{"formula": "RbAlSiO4", "sg": "Pna21", "xc": "r2SCAN meta-GGA", "ρ_calc [g/cm³]": 3.16, "formation energy ΔEcp relative to the most competing phases [meV/atom]": -49, "cohesive energy per atom [eV atom⁻¹]": 5.94, "observed": "density 3.14 g/cm³"}
{"formula": "WCoGe", "sg": "Pnma, #62", "xc": "r2SCAN meta-GGA", "ρ_calc [g/cm³]": 13.20, "formation energy ΔEcp relative to the most competing phases [meV/atom]": 168, "cohesive energy per atom [eV atom⁻¹]": 5.43, "N(EF) [per eV per atom]": 0.60}
{"formula": "Mg4Ni2GeO8", "sg": "I4/mmm, #139", "xc": "r2SCAN+U", "ρ_calc [g/cm³]": 4.71, "formation energy ΔEcp relative to the most competing phases [meV/atom]": 10}
{"formula": "demartinite (K2SiF6)", "sg": "P63mc, #186", "xc": "GGA-PBE", "ρ_calc [g/cm³]": 2.70, "formation energy ΔEcp relative to the most competing phases [meV/atom]": 6, "cohesive energy per atom [eV atom⁻¹]": 4.61, "observed": "K2SiF6 (cubic, Fm-3m): density 2.665 g/cm³ (290 K)"}
{"formula": "S", "sg": "P3121", "xc": "GGA-PBE", "ρ_calc [g/cm³]": 1.53, "cohesive energy per atom [eV atom⁻¹]": 3.02, "observed": "S (Fddd): cohesive energy 276.98 kJ/mol (standard enthalpy of atomisation); S (octahedral (orthorhombic), Fddd): density 2.07 g/cm³ (273 K)"}
{"formula": "AgAuBr4", "sg": "C2/c, #15", "xc": "rev-vdW-DF2", "ρ_calc [g/cm³]": 6.34, "formation energy ΔEcp relative to the most competing phases [meV/atom]": 40}
{"formula": "LuZrF6", "sg": "Fm-3m, #225", "xc": "r2SCAN meta-GGA", "ρ_calc [g/cm³]": 4.09, "formation energy ΔEcp relative to the most competing phases [meV/atom]": 159, "cohesive energy per atom [eV atom⁻¹]": 5.85}
{"formula": "NaAu2Sn2", "sg": "I4/mmm, #139", "xc": "r2SCAN meta-GGA", "ρ_calc [g/cm³]": 8.65, "cohesive energy per atom [eV atom⁻¹]": 3.07, "N(EF) [per eV per atom]": 0.39}